Q: What does r2SCAN with semicore states give for an O atom (bonded to 1 In, 1 Ga and 2 Zn at 1.95 to 2.25 Å) in amorphous InGaZnO4 (cooled at 270 K/ps) (defect-free, quenched sample 5) (remark: such values missed their lab check; a learned potential made the glass)?
A: The quadrupole coupling C_Q of ¹⁷O is 1.88 MHz.

Q: What does r2SCAN meta-GGA give for an O atom (bonded to 3 Ga; 3.35 Å from the defect) at an O vacancy holding two H (charge +2; as one H on metal and a hydroxyl; the missing O was bonded to 4 Ga; nearest metals Ga at 1.8 Å, Ga at 2.1 Å, Ga at 2.2 Å, Ga at 2.4 Å and Ga at 3.3 Å) in Ga₂O₃ in the amorphous state (remark: not checked against measurements; a learned potential made the glass; without the cell's charged background, about 0.2 eV higher per unit of positive charge; with the core hole its sign may differ)?
A: The initial-state O 1s binding-energy shift (relative to its element's mean in the defect-free film) is 0.31 eV and the initial-state O 1s binding-energy shift (relative to the same atom without the defect) is 0.11 eV.

Q: What does ωB97X-D3(BJ) give for the gas-phase reaction HfCp2Cl2 + C6H5OH → Hf(OC6H5)CpCl2 + CpH (second reactant: a molecular model of a phenolic hydroxyl; surface modeled: an oxidised carbon mask, or a resist)?
A: The reaction entropy at 298 K and 1 bar is 14.6 J/(mol K) and the zero-point contribution to the reaction enthalpy is -7.4 kJ/mol.

Q: What does HSE06-D3//r2SCAN+rVV10 give for EtSH adsorbed on bare monoclinic HfO2(001) (undissociated, 0.95 molecules/nm²) (remark: not checked against measurements; the surface is metastable, as it has a lower form; at best metastable, as a reacted form is lower in r2SCAN+rVV10)?
A: The adsorption energy (negative if bound) is -1.34 eV.